monoclinic BeP2 (beryllium diphosphide) (P21/c), p-type carriers by r²SCAN + spin-orbit coupling => thermopower S with 1e+18 carriers/cm³ at 600 K 594 μV K⁻¹, thermopower S with 1e+19 carriers/cm³ at 600 K 397 μV K⁻¹, thermopower S with 1e+20 carriers/cm³ at 600 K 204 μV K⁻¹, thermopower S with 1e+21 carriers/cm³ at 600 K 61 μV K⁻¹